Crystal & Symmetry & System & Functional & Remark & Result \\
\hline
interstitial H near the Si(110)/SiO2 interface & - & 2.2 Å into the Si from interface 1, bonded to 2 Si at charge +1, bonded to 1 Si at charge -1 & HSE06 & one site in one model; one charge is only metastable; this method missed its lab check & thermodynamic transition level ε(+1/0) relative to the Si valence band maximum 1.25 eV; distance of the (+1/0) trap level below E_C of Si -0.12 eV; ε(+1/0) − E_VBM, a-SiO2 4.79 eV; trap depth below the conduction band of amorphous SiO2, +1/0 transition 2.68 eV \\
the aqueous cleavage of the Si-H bond of Si(OH)2F-H by HF2⁻ & - & 3 further explicit waters, etchant at 1 mol/L, associative path & LC-ωPBE-D3(BJ)/SMD//B3LYP-D4 & this method missed its lab check & ΔG_RC relative to isolated reactants (T = 25 °C) 9.6 kJ/mol; Gibbs energy of activation Δ‡G for TS1 measured from the isolated reactants (formation of the Si-F bond, 25 °C) 28.3 kJ/mol; ΔG(INT) vs. separated reactants (adduct, 25 °C) 9.0 kJ/mol; Gibbs free energy of TS2 (Si–H bond cleavage with H transfer) relative to the separated reactants at 25 °C 63.9 kJ/mol; relative free energy of the product complex (PC) at 25 °C, with the sum of the isolated reactants set to zero -88.3 kJ/mol \\
gas-phase ion-pair formation e⁻ + InMe2(NH2) → InMe(NH2)⁺ + CH3⁻ + e⁻ & - & - & B2GP-PLYP-D3(BJ)//ωB97X-D3(BJ) & not checked against measurements & thermodynamic threshold (T = 0 K) 8.92 eV \\
polar o-phase (Pca21) ZrO2 (100) film with 4 layers of metal ions and vacuum on both sides & - & polar axis c, with 2 × (O replaced by 2 F) on each face per 26 Å² cell & HSE06 on r2SCAN+rVV10 geometries & this method missed its lab check; the k-mesh can miss a band edge & average bulk-referenced IP of the two surfaces 10.27 eV \\
amorphous 5:1:3 indium-gallium-zinc oxide & - & O atom (bonded to 2 In and 2 Zn; to 3 In and 2 Zn without the defect; 2.88 Å from the defect) at an O vacancy holding one H (charge -1; as H on metal; the missing O was bonded to 3 In and 1 Zn; nearest metals In at 1.9 Å, Zn at 2.3 Å, In at 2.3 Å, In at 2.5 Å and In at 3.7 Å) & HSE06 on r2SCAN geometries & such values missed their lab check; a learned potential made the glass; it may ionize in a larger cell; metals trap two of the electrons, and in HSE06 such forms are almost never as stable as charge +1 & ¹⁷O QCC (C_Q) 5.13 MHz \\
AlN(0001), with NH2 on three in four of the top Al atoms and NH3 on the rest, carrying the product of Ru(tmm)(CO)3 → Ru(tmm)(CO)2* + CO & - & reaction Ru(tmm)(CO)2* + H2 → Ru(tmm)(CO)2(H2) (which leaves the surface), 1.00 nm² cell & HSE06-D3(BJ)//r2SCAN+rVV10 & not checked against measurements; the polar slab has an unscreened field; the precursor's own reaction is doubtful & activation energy E_a referenced to the adsorbed state 0.83 eV; ΔE_TS (vs. separated reactants) 0.73 eV; reaction energy before product desorption, relative to the separated reactants -0.10 eV; reaction energy including product desorption, relative to the separated reactants 0.43 eV; desorption energy of the gaseous by-product 0.53 eV \\
Ti2Rh & I4/mmm & - & PBEsol & not checked against measurements & ρλ along the a axis at constant λ 12.5 ×10⁻¹⁶ Ω m²; ρ₀λ product along c (constant mean free path approximation) 20.4 ×10⁻¹⁶ Ω m²; (ρ₀λ)_avg, average over transport directions, constant mean free path 14.3 ×10⁻¹⁶ Ω m² \\
transition state of the gas-phase oxidative addition Rh(C2H4)2(acac) + SiH4 → RhH(C2H4)2(SiH3)(acac) & - & singlet path; acac: acetylacetonate & ωB97X-D3(BJ) & - & absolute value of the imaginary frequency 54 cm^-1; Hirshfeld fragment charge (first reactant) 0.08 e \\
CH2C(O)CHC(C)O* dissociation into CH2C(CH)O* and CCO* on Ru(0001) & - & - & rev-vdW-DF2 & - & C–C distance at the transition state (breaking bond) 1.93 Å; imaginary frequency of the transition state (magnitude, rigid slab) 471 cm^-1; net atomic Bader charges summed over the adsorbate in the transition state -1.25 e; ZPVE correction to the forward barrier height -0.09 eV \\
trisilicon tetranitride (Si3N4) & P63/m & β-Si3N4-type structure, in biaxial tension in (10-10), equal strains in the plane, free along its normal & r2SCAN & - & d(Si–N) of the most stretched bond at biaxial strain ε = 0% 1.735 Å; d(Si–N) of the most stretched bond at biaxial strain ε = 0.8% 1.745 Å; d(Si–N) of the most stretched bond at biaxial strain ε = 2% 1.759 Å; d(Si–N) of the most stretched bond at biaxial strain ε = 4% 1.785 Å; d(Si–N) of the most stretched bond at biaxial strain ε = 6% 1.812 Å; d(Si–N) of the most stretched bond at biaxial strain ε = 8% 1.842 Å \\
thermal ALD of CuAl2 on Al-terminated θ-CuAl2(001) from Cu(acac)2, then Al(C2H5)3 & - & doses: 10 Pa for 2 s then 100 Pa for 10 s, with 5 s purges, acac: acetylacetonate & a mean-field microkinetic model on RPBE//rev-vdW-DF2 (worse than guessing on published processes) & this model missed its lab check; the precursor already loosens a ligand as it lands; the model has no sink for the precursor's carbon, so any that stays limits growth; saturation is unsure, as dense layers rebuild the surface; no growth of CuAl2, with solid Al2O3 favoured; that may be false, as this functional puts deposition too far uphill & net number of Al atoms deposited per unit area per cycle at 100 °C 0.00 atoms/nm²; net number of Cu atoms deposited per unit area per cycle at 100 °C 0.00 atoms/nm²; net number of Al atoms deposited per unit area per cycle at 200 °C 0.00 atoms/nm²; net number of Cu atoms deposited per unit area per cycle at 200 °C 0.00 atoms/nm²; net number of Al atoms deposited per unit area per cycle at 300 °C 0.00 atoms/nm²; net number of Cu atoms deposited per unit area per cycle at 300 °C 0.00 atoms/nm² \\
Au & Fm-3m & free-standing 0.71 nm thick (111) film, 3 atomic layers, 300 K, current along [1-21] & RPBE on rescaled r2SCAN geometries & not checked against measurements & ballistic conductance per unit width 8.14 G₀/nm; ballistic conductance per unit cross-sectional area 0.868 ×10¹⁵ S/m²; ballistic conductance per area normalized to the bulk value 1.04; CRTA conductivity divided by the bulk value at identical τ 1.06 \\
monoclinic HfO2(-111) hydroxylated to 2.3 bridged and 2.3 terminal OH groups/nm² & - & surface O atom (bonded to H and Hf, and to Hf of the adsorbate; 0.1 Å above the adsorbate-free surface's top heavy atom) beside intact adsorbed HfF4, coverage 0.76 per nm² & r2SCAN on r2SCAN+rVV10 geometries & - & initial-state Bader charge of O (no core hole) -1.31 e; final-state partial charge on O from Bader analysis, including the charge of the core hole -0.80 e \\
the gas-phase reaction AlMe2(SiMe3) → AlMe2 + SiMe3 & - & - & r2SCAN-D4//PBE0-D3(BJ) & not checked against measurements & bond dissociation enthalpy, ΔH_298 260.7 kJ/mol \\
stepped Mo(321) with one Mo atom at a depth of 4.0 Å replaced by P & - & - & rev-vdW-DF2 & this method missed its lab check on pure metals & E_form(P_Mo) with respect to PH3(g) − 3/2 H2(g) and solid Mo -0.17 eV \\
reaction Ir(cod)* + O* → Ir* + cyclo[CH(O)CH2CH2CHCHCH2CH2CH]* on Ir(211) & - & cod: 1,5-cyclooctadiene & rev-vdW-DF2 & this method puts whole depositions too far uphill & reaction energy with each species adsorbed separately 1.05 eV \\